{"compound": "IrCo", "space_group": "P-3m1", "method": "PET-OMat-S (machine-learned potential)", "formation energy [eV/atom]": 0.05}
{"compound": "Ni3Al2AgCu9", "space_group": "Cm", "method": "HSE06", "remark": "doubtful: it includes the strain energy of another functional's geometry", "formation energy [eV/atom]": 0.00}
{"compound": "rhenium(VI) oxide (ReO3)", "space_group": "P6/mmm", "method": "LDA", "remark": "doubtful: it includes the strain energy of another functional's geometry", "formation energy [eV/atom]": -1.67, "experiment": "ReO3 (cubic, Pm-3m): formation enthalpy -610.9 kJ/mol (298 K)"}
{"compound": "Zr3S2Se3Te", "space_group": "Cm", "system": "2D slab, 1 layer thick", "method": "mBEEF", "remark": "doubtful: it includes the strain energy of another functional's geometry", "formation energy [eV/atom]": -1.45}
{"compound": "Cs3RbTl2Cl10", "space_group": "Pmm2", "method": "optB88-vdW", "remark": "doubtful: it includes the strain energy of another functional's geometry", "formation energy [eV/atom]": -1.70}
{"compound": "In2TeSe", "space_group": "P-6m2", "method": "BEEF-vdW", "formation energy [eV/atom]": -0.42}
{"compound": "Cu2Sn3", "space_group": "P63/mmc", "method": "MACE-MPA-0 (machine-learned potential)", "formation energy [eV/atom]": 0.01}
{"compound": "PdPt5Sn8", "space_group": "P2/m", "method": "r²SCAN", "remark": "doubtful: it includes the strain energy of another functional's geometry", "formation energy [eV/atom]": -0.51}
{"compound": "TiCrCo10", "space_group": "P1", "method": "PET-OMat-S (machine-learned potential)", "formation energy [eV/atom]": -0.01}
{"compound": "RhPt2Ni2Al5", "space_group": "P4/mmm", "method": "GGA-PBEsol", "formation energy [eV/atom]": -0.85}
{"compound": "Sc5As4S", "space_group": "I4/m", "method": "r²SCAN", "formation energy [eV/atom]": -1.75}
{"compound": "ScRhCu2", "space_group": "I4/mmm", "method": "r²SCAN", "formation energy [eV/atom]": -0.47}
{"compound": "IrCo2Ni", "space_group": "P4/mmm", "method": "HSE06", "formation energy [eV/atom]": -0.18}
{"compound": "Mg2Si", "space_group": "P-62m", "method": "LDA", "remark": "doubtful: it includes the strain energy of another functional's geometry", "formation energy [eV/atom]": -0.03, "experiment": "Mg2Si (cubic, Fm-3m): formation enthalpy -63.59 kJ/mol, or -0.2197 eV/atom"}
{"compound": "YLu2AlLa12O4", "space_group": "Pmm2", "method": "r²SCAN", "formation energy [eV/atom]": -1.27}
{"compound": "Sb4P2TeS3", "space_group": "Cm", "method": "MS-B86bl", "remark": "doubtful: it includes the strain energy of another functional's geometry", "formation energy [eV/atom]": -0.03}
{"compound": "MgMoSe4", "space_group": "P2/c", "method": "TPSS", "remark": "doubtful: it includes the strain energy of another functional's geometry", "formation energy [eV/atom]": -0.47}
{"compound": "LiBrF4", "space_group": "I-4", "method": "GGA-PBEsol", "formation energy [eV/atom]": -1.68}
{"compound": "Cs2KRbHg2Te2", "space_group": "P4222", "method": "MACE-MPA-0 (machine-learned potential)", "formation energy [eV/atom]": -0.77}
{"compound": "FePt2Ni", "space_group": "I-4m2", "method": "r2SCAN+rVV10", "formation energy [eV/atom]": -0.23}
{"compound": "Sb8Se5STe6", "space_group": "Cm", "method": "N12", "remark": "doubtful: it includes the strain energy of another functional's geometry", "formation energy [eV/atom]": -0.13}
{"compound": "HgSiO3", "space_group": "R-3c", "method": "LDA", "remark": "doubtful: it includes the strain energy of another functional's geometry", "formation energy [eV/atom]": -1.84}
{"compound": "L10 CoNi", "space_group": "P4/mmm", "method": "GGA-PBEsol", "formation energy [eV/atom]": 0.00}
{"compound": "In3Al2B3P8", "space_group": "P222", "method": "GGA-PBEsol", "formation energy [eV/atom]": -0.10}
{"compound": "strontium zincate (SrZnO2)", "space_group": "P3121", "method": "HSE06", "formation energy [eV/atom]": -2.14}
{"compound": "Pt2Ni5Ga2", "space_group": "C2/m", "method": "OFR2", "remark": "doubtful: it includes the strain energy of another functional's geometry", "formation energy [eV/atom]": -0.27}
{"compound": "Sc2IrNi3", "space_group": "R-3m", "method": "BLYP", "remark": "doubtful: it includes the strain energy of another functional's geometry", "formation energy [eV/atom]": -0.66}
{"compound": "La4CuZn", "space_group": "P4/mmm", "method": "WC", "remark": "doubtful: it includes the strain energy of another functional's geometry", "formation energy [eV/atom]": -0.03}
{"compound": "Al2BP3", "space_group": "Imm2", "method": "SevenNet-0+D3(BJ) (machine-learned potential)", "formation energy [eV/atom]": -0.38}
{"compound": "TaV3Cr2Co2", "space_group": "I4mm", "method": "PET-OMat-S (machine-learned potential)", "formation energy [eV/atom]": -0.09}
{"compound": "Nb2CN", "space_group": "Imm2", "method": "SevenNet-0 (machine-learned potential)", "formation energy [eV/atom]": -0.55}
{"compound": "Au4Al", "space_group": "Cmmm", "method": "MS-B86bl", "remark": "doubtful: it includes the strain energy of another functional's geometry", "formation energy [eV/atom]": -0.23}